At the B2GP-PLYP-D3(BJ)//ωB97X-D3(BJ) level, dissociative electron attachment to gas-phase AlH(NH2) yielding H⁻ and Al(NH2) (remark: not checked against measurements) shows an E_th (thermochemical, 0 K) of 1.23 eV. According to r2SCAN-D4//ωB97X-D3(BJ), the gas-phase dissociative electron attachment e⁻ + Mo(NtBu)2Br2 → Mo(NtBu)2Br + Br⁻ (remark: not checked against measurements) has an E_th (thermochemical, 0 K) of 0.42 eV. According to B2GP-PLYP-D3(BJ)//ωB97X-D3(BJ), the gas-phase dissociative electron attachment e⁻ + SnCl4 → SnCl3 + Cl⁻ (remark: not checked against measurements) has an E_th (thermochemical, 0 K) of -0.02 eV. According to B2GP-PLYP-D3(BJ)//ωB97X-D3(BJ), the gas-phase dissociative ionization e⁻ + 1-C6H12 → CH2CHCH2CH2⁺ (rearranged) + C2H5 + 2 e⁻ (parent molecule: 1-hexene) (remark: this method's mean absolute error is over its lab check's limit) has an E_th (thermochemical, 0 K) of 10.19 eV. According to ωB97M-V//ωB97X-D3(BJ), dissociative ionization of gas-phase ScHCl2 by electron impact to give ScHCl⁺ + Cl + 2e⁻ (remark: not checked against measurements) has an E_th (thermochemical, 0 K) of 12.11 eV. According to B2GP-PLYP-D3(BJ)//ωB97X-D3(BJ), dissociative electron attachment to gas-phase CH2FCF3 yielding H⁻ and CF3CHF (parent molecule: 1,1,1,2-tetrafluoroethane) (remark: not checked against measurements) has an E_th (thermochemical, 0 K) of 3.73 eV. At the PBE0-D3(BJ)//ωB97X-D3(BJ) level, the capture of a free electron by vapor-phase Mo(CO)(N2) with dissociation to Mo(N2)⁻ + CO (remark: not checked against measurements; a ground state's spin is unsure) shows an E_th (thermochemical, 0 K) of 1.10 eV. According to ωB97M-V//ωB97X-D3(BJ), gas-phase negative ion formation via e⁻ + PdBr2 → PdBr⁻ + Br (remark: not checked against measurements) has an E_th (thermochemical, 0 K) of -0.50 eV.